{"compound": "Cs3TlAs4F16", "space_group": "P1", "method": "r2SCAN, static, by perturbation theory", "powder average of the second-order non-linear coefficient d at zero frequency [pm/V]": 0.85, "largest static nonlinear optical coefficient d for parallel polarisations [pm/V]": 1.62}
{"compound": "ZnCN2", "space_group": "R3m", "method": "r2SCAN, static, by perturbation theory", "powder average of the second-order non-linear coefficient d at zero frequency [pm/V]": 2.54, "largest static nonlinear optical coefficient d for parallel polarisations [pm/V]": 4.69}
{"compound": "TiP2Se2S4", "space_group": "Fdd2", "method": "r2SCAN, static, by perturbation theory", "powder average of the second-order non-linear coefficient d at zero frequency [pm/V]": 33.22, "largest static nonlinear optical coefficient d for parallel polarisations [pm/V]": 54.06}
{"compound": "PTeO4F", "space_group": "Ima2", "method": "r2SCAN, static, by perturbation theory", "powder average of the second-order non-linear coefficient d at zero frequency [pm/V]": 1.29, "largest static nonlinear optical coefficient d for parallel polarisations [pm/V]": 1.81}
{"compound": "RbNH2SO3", "space_group": "Cm", "method": "r2SCAN, static, by perturbation theory", "powder average of the second-order non-linear coefficient d at zero frequency [pm/V]": 0.70, "largest static nonlinear optical coefficient d for parallel polarisations [pm/V]": 1.17}
{"compound": "MoTeO5", "space_group": "Ima2", "method": "r2SCAN, static, by perturbation theory", "powder average of the second-order non-linear coefficient d at zero frequency [pm/V]": 8.31, "largest static nonlinear optical coefficient d for parallel polarisations [pm/V]": 14.54}
{"compound": "CsTlSe", "space_group": "P3m1", "method": "r2SCAN, static, by perturbation theory", "powder average of the second-order non-linear coefficient d at zero frequency [pm/V]": 16.42, "largest static nonlinear optical coefficient d for parallel polarisations [pm/V]": 22.33}
{"compound": "BeGeN2", "space_group": "I-42d", "method": "r2SCAN, static, by perturbation theory", "powder average of the second-order non-linear coefficient d at zero frequency [pm/V]": 3.35, "largest static nonlinear optical coefficient d for parallel polarisations [pm/V]": 4.58}
{"compound": "Zn2SiO4", "space_group": "I-42d", "method": "r2SCAN, static, by perturbation theory", "powder average of the second-order non-linear coefficient d at zero frequency [pm/V]": 0.19, "largest static nonlinear optical coefficient d for parallel polarisations [pm/V]": 0.26}
{"compound": "GaGeVO6", "space_group": "C2", "method": "r2SCAN, static, by perturbation theory", "powder average of the second-order non-linear coefficient d at zero frequency [pm/V]": 2.67, "largest static nonlinear optical coefficient d for parallel polarisations [pm/V]": 4.37}
{"compound": "RbSr(CO3)F", "space_group": "P-6m2", "method": "r2SCAN, static, by perturbation theory", "powder average of the second-order non-linear coefficient d at zero frequency [pm/V]": 1.38, "largest static nonlinear optical coefficient d for parallel polarisations [pm/V]": 2.00}
{"compound": "chalcopyrite MgSiP2", "method": "r2SCAN, static, by perturbation theory", "powder average of the second-order non-linear coefficient d at zero frequency [pm/V]": 32.62, "largest static nonlinear optical coefficient d for parallel polarisations [pm/V]": 44.57}
{"compound": "Mg4Hg3F12", "space_group": "R3", "method": "r2SCAN, static, by perturbation theory", "powder average of the second-order non-linear coefficient d at zero frequency [pm/V]": 1.56, "largest static nonlinear optical coefficient d for parallel polarisations [pm/V]": 2.34}
{"compound": "Bi2ZnTiO6", "space_group": "R3", "method": "r2SCAN, static, by perturbation theory", "powder average of the second-order non-linear coefficient d at zero frequency [pm/V]": 9.52, "largest static nonlinear optical coefficient d for parallel polarisations [pm/V]": 12.19}
{"compound": "MgAlSbTe", "space_group": "Pmn21", "method": "r2SCAN, static, by perturbation theory", "powder average of the second-order non-linear coefficient d at zero frequency [pm/V]": 27.67, "largest static nonlinear optical coefficient d for parallel polarisations [pm/V]": 41.03}
{"compound": "Li2Zn2Ga3P5", "space_group": "I-4m2", "method": "r2SCAN, static, by perturbation theory", "powder average of the second-order non-linear coefficient d at zero frequency [pm/V]": 56.67, "largest static nonlinear optical coefficient d for parallel polarisations [pm/V]": 77.43}
{"compound": "Bi4ZrTi2O12", "space_group": "Aea2", "method": "r2SCAN, static, by perturbation theory", "powder average of the second-order non-linear coefficient d at zero frequency [pm/V]": 6.42, "largest static nonlinear optical coefficient d for parallel polarisations [pm/V]": 14.37}
{"compound": "Ba3Ti3O6(BO3)2", "space_group": "P-62m", "method": "r2SCAN, static, by perturbation theory", "powder average of the second-order non-linear coefficient d at zero frequency [pm/V]": 1.46, "largest static nonlinear optical coefficient d for parallel polarisations [pm/V]": 2.12}
{"compound": "CdBe3Te4", "space_group": "I-42m", "method": "r2SCAN, static, by perturbation theory", "powder average of the second-order non-linear coefficient d at zero frequency [pm/V]": 16.11, "largest static nonlinear optical coefficient d for parallel polarisations [pm/V]": 22.01}
{"compound": "TeSeO4", "space_group": "Ima2", "method": "r2SCAN, static, by perturbation theory", "powder average of the second-order non-linear coefficient d at zero frequency [pm/V]": 5.63, "largest static nonlinear optical coefficient d for parallel polarisations [pm/V]": 9.96}
{"compound": "GaPO4", "space_group": "I-4", "method": "r2SCAN, static, by perturbation theory", "powder average of the second-order non-linear coefficient d at zero frequency [pm/V]": 1.08, "largest static nonlinear optical coefficient d for parallel polarisations [pm/V]": 1.47}
{"compound": "orthorhombic LaTaO4", "method": "r2SCAN, static, by perturbation theory", "powder average of the second-order non-linear coefficient d at zero frequency [pm/V]": 3.12, "largest static nonlinear optical coefficient d for parallel polarisations [pm/V]": 5.40}
{"compound": "Pb2ZrTiO6", "space_group": "R3", "method": "r2SCAN, static, by perturbation theory", "powder average of the second-order non-linear coefficient d at zero frequency [pm/V]": 7.89, "largest static nonlinear optical coefficient d for parallel polarisations [pm/V]": 14.01}
{"compound": "BaCaTe2S6", "space_group": "R3", "method": "r2SCAN, static, by perturbation theory", "powder average of the second-order non-linear coefficient d at zero frequency [pm/V]": 92.15, "largest static nonlinear optical coefficient d for parallel polarisations [pm/V]": 119.34}